Computed values

crystal & space group & case & method & remark & result & experiment \\
\hline
H2InI3Br2 & P1 & - & rVV10 & - & electron effective mass 0.56 mₑ & - \\
TiZrTaSe6 & P3m1, trigonal & - & r2SCAN+rVV10 & - & enthalpy of formation -1.24 eV per atom & - \\
Nowotny–Juza LiZnP & - & at 6 GPa & ωB97X & - & calculated band gap 6.17 eV & LiZnP (half-Heusler, F-43m) at ambient pressure: band gap = 2.04 eV \\
Ta3Tl & P4/mmm, tetragonal & at 4.5 GPa & PET-OMat-S (machine-learned potential) & - & volume per atom 18.8 Å³/atom & - \\
SrCa2Te3 & P-3m1 & - & DFT (PBEsol) & - & electron effective mass 0.33 mₑ & - \\
Ba2Nb2O7 & C2/m & - & DFT (r2SCAN) & - & minimum optical phonon frequency ω_min at the Γ point (imaginary modes negative) 56.23 cm⁻¹ & - \\
PtNi & R-3m, rhombohedral & -0.5% biaxial strain in the (11-20) plane & MEAM (force field) & - & energy relative to the unstrained structure 0.696 meV per atom; half-trace of the in-plane stress tensor (compression negative) -1.694 GPa & - \\
Ti2RuRh & Fm-3m & - & DFT (r2SCAN) & - & resistivity ρ at 300 K 35.7 micro-ohm cm & - \\
Sr3N2 & P-3m1, trigonal & - & LDA+SOC & - & DOS within ~0.2 eV of E_F 0.877 states/eV per atom & - \\
Ag3Cu & P63/mmc, hexagonal & - & DFT (LDA) & - & volume per atom 14.9 Å³/atom & - \\
ScGa4AlP6 & P3m1 & - & HISS & doubtful: the cell is unstable against strain in DFT & bulk modulus B 90 GPa & - \\
Ba2P & Fm-3m, cubic & - & r2SCAN-L & - & DOS within ~0.2 eV of E_F 0.655 states/eV per atom; average v_F 3.722 10⁵ m/s & - \\
ZnPd2Cu & Fm-3m, cubic & on the lattice of MgPd2Cu & TPSS & - & DOS within ~0.2 eV of E_F 0.179 states/eV per atom; average v_F 9.354 10⁵ m/s & - \\
Fe3Sn2Pb & P-6m2, hexagonal & - & DFT (PBEsol) & - & elastic stiffness constant C13 40.34 GPa; elastic stiffness constant C33 185.2 GPa; elastic stiffness constant C44 46.98 GPa; largest atomic spin magnetic moment 2.000 Bohr magnetons; Hill-averaged Poisson ratio 0.271; polycrystalline P-wave velocity 4.218 km s⁻¹ & - \\
AgHg2InSe3S & Cm, monoclinic & - & PET-OMat-S+D3(BJ) (machine-learned potential) & - & volume per atom 27.7 Å³/atom & - \\
CsK3H4 & I4/mmm, tetragonal & +0.8% biaxial strain in the (001) plane & DFT (r2SCAN) & - & strain along the (001) plane normal -0.250 % & - \\